Q: What does r2SCAN on r2SCAN+rVV10 geometries give for an O atom (in AlHO; bonded to H and Al) of the adsorbed product of the step (O)2AlCl* + H2O → (O)2Al(OH)* + HCl (earlier: AlCl3 monomer binds at O-H and loses Cl as HCl, then the grafted group loses Cl as HCl to another O-H) on hydroxylated α-Al2O3(0001), with 15.3 bridging OH per nm² (coverage 0.73 per nm²) (remark: the product may have lower forms)?
A: The Bader charge on O in the ground state is -1.46 e, the final-state Bader charge of O, including the core-hole charge is -0.81 e and the ΔN_Bader of the adsorbate (core-hole state minus ground state, overestimates charge transfer) is 0.13.

Q: What does HSE06 on r2SCAN geometries give for SiC in F-43m (in shear on (110) along [1-10], other stresses relaxed) (remark: on a coarse k-mesh that may miss the band edges)?
A: The Eg at the highest stress reached with r2SCAN is 0.00 eV.

Task: estimate the ωB97M-V//ωB97X-D3(BJ) result for the reactant adduct in the vapor-phase ligand-exchange step PtF6 + Al(CH3)2Cl → PtClF5 + Al(CH3)2F (triplet) (remark: not checked against measurements; strong spin-orbit coupling is left out).
Answer: enthalpy at 298 K with respect to the infinitely separated reactants -360.2 kJ mol⁻¹

Task: estimate the RPBE on rescaled r2SCAN geometries result for an extra C atom in amorphous Ru37Ta37N26 (in one cell, at the most stable site, with nearby atoms Ru 2.05, Ru 2.12, Ta 2.13, Ru 2.16, Ta 2.29, Ta 2.29 Å away, without zero-point energy) (remark: not checked against measurements; a learned potential made the glass).
Answer: lowest-energy-site solution energy per atom vs. diamond -0.32 eV

Task: estimate the DD-PBE0 on HSE06 geometries result for Au on Si's site next to Te on Si's site in diamond cubic Si in Fd-3m (charge 0, spin 1/2, about Cs symmetry, nucleus: Si with 3 Si at 2.32 to 2.36 Å and 1 Au at 2.37 Å, 2.37 Å from the atom with the most spin, mean of 2 alike) (remark: the isotropic part lacks core polarization).
Answer: isotropic hyperfine constant a(²⁹Si) -83.0 MHz and axial spin-dipolar term b of the ²⁹Si A-tensor (A∥ = a_iso + 2b) -20.3 MHz

Q: What does rev-vdW-DF2 give for the reaction CH3CH(CH3)OH* → CH3CH(CH3)O* + H* on Ru(0001) precovered with 2.9 PF3 per nm² (1.02 nm² cell)?
A: The r(O···H) of the scissile bond in the transition structure is 1.44 Å, the imaginary frequency of the transition state (magnitude, rigid slab) is 1142 1/cm, the net Bader charge of the adsorbate at the transition state is -0.27 e and the zero-point vibrational energy correction to the forward reaction barrier is -0.25 eV.

Task: estimate the ωB97M-V//ωB97X-D3(BJ) result for the exchange reaction BBr2CH3(g) + Al(CH3)3(g) → BBr(CH3)2(g) + Al(CH3)2Br(g) (remark: not checked against measurements).
Answer: enthalpy of the singlet transition state relative to the separated reactants at 298 K -11.0 kJ mol⁻¹

Q: What does PBEsol ΔSCF on r2SCAN+rVV10 geometries give for a surface Ti atom (bonded to 5 O, and to S of the adsorbate; 0.7 Å below the adsorbate-free surface's top heavy atom) beside intact adsorbed EtSH on bare anatase TiO2(101) (coverage 0.86 per nm²) (remark: its lab check passed, but had no case like this; its calibration, in a metal, may not carry over; less sure for a transition metal in a compound)?
A: The Ti 2p3/2 BE (vs. E_vac of the adsorbate-free surface, one-point calibration to experiment) is 462.88 eV.

Task: estimate the LAK on r2SCAN geometries result for an O atom (bonded to 3 In and 1 Zn; to 3 In and 2 Zn without the defect; 3.20 Å from the defect) at an O vacancy (charge 0; the missing O was bonded to 3 In and 2 Zn; nearest metals Zn at 1.6 Å, In at 1.9 Å, In at 2.4 Å, Zn at 2.4 Å and In at 2.7 Å) in non-crystalline In-Zn oxide of metal composition In:Zn = 1:2 (remark: such values missed their lab check; a learned potential made the glass; includes a lasting rearrangement of the glass).
Answer: ¹⁷O quadrupole coupling constant (C_Q) 1.94 MHz

Task: estimate the r2SCAN result for the 19 O atoms (those within 4 Å of the defect) at an O vacancy with one H 3.6 Å away (charge -1; as H on metal; the missing O was bonded to 1 In, 2 Ga and 1 Zn; the metals nearest to the vacant site are Ga at 1.3 Å, In at 1.7 Å, Zn at 2.7 Å, Ga at 3.1 Å and Zn at 3.3 Å) in amorphous 2:1:3 indium-gallium-zinc oxide (remark: not checked against measurements; a learned potential made the glass; metals trap two of the electrons, and in HSE06 such forms are almost never as stable as charge +1; without the cell's charged background, about 0.2 eV higher per unit of positive charge).
Answer: initial-state ⟨EB(defect) − EB(no defect)⟩ for the O 1s level of the same atoms -0.15 eV

Task: estimate the r2SCAN+rVV10 result for the etch step COF2(g) → COF (on 1 Mg and 1 O) + F (on 2 Mg), with the surface's Mg-O parted (COF2 breaking its C-F bond) on bare (100)-oriented MgO substrate (1.41 nm² cell) (remark: the saddle covers only a later part of the step; the saddle may be that of another motion).
Answer: scissile F–C bond length in the transition structure 3.29 Å

Task: estimate the RPBE//rev-vdW-DF2 result for CH3 on Al/Co-terminated CoAl(110) with 6.6 preadsorbed Cl atoms/nm² (0.91 nm² cell) (remark: the same calculation in rev-vdW-DF2 missed its lab check on clean surfaces).
Answer: adsorption energy, with more negative values meaning stronger binding -0.78 eV and ΔΔE_ads vs. clean surface (positive = weaker binding) 0.91 eV

Q: What does vdW-DF2 give for CO2 adsorbed on the clean Al(111) surface (coverage 0.91 per nm², intact) (remark: the slab relaxes otherwise than in r2SCAN+rVV10; at best metastable, as a reacted form is lower in r2SCAN+rVV10)?
A: The shortest O(adsorbate)-Al(surface) bond length is 1.86 Å.

Q: What does r2SCAN ΔSCF on r2SCAN+rVV10 geometries give for an F atom (in F5Mo; bonded to Mo, and to Y of the surface) of reacted MoF6 (split into F5Mo (on O and Y) and F (on Y)) on Y2O3(111) (bixbyite, clean surface) (coverage 0.52 per nm²) (remark: its lab check passed, but had no case like this; other products may be lower; less sure, as electrons probably drifted into a level that the hole pulls down)?
A: The F 1s BE (vs. E_vac of the adsorbate-free surface, one-point calibration to experiment) is 690.34 eV.

Task: estimate the r2SCAN result for Re at the Cu/TaN coincidence phase boundary, (111) plane of Cu against the N-terminated (0001) plane of WC-type TaN (one solute atom per 0.66 nm², matched at 4:3 surface cells, rotated by 30°, TaN strained by -0.6% and -0.6%) (remark: not checked against measurements; an idealized interface, with no sites tried inside the TaN; the fracture surfaces are metastable).
Answer: surface segregation energy E_seg^surf relative to substitution in bulk Cu, solute on the TaN fracture surface (negative if bound) -1.40 eV

Q: What does PBEsol give for a single In adatom on Ag(111) (unreacted with the surface) (remark: the same calculation in r2SCAN+rVV10 missed its lab check)?
A: The adatom binding energy Eb, free-atom reference (positive = bound) is 2.51 eV.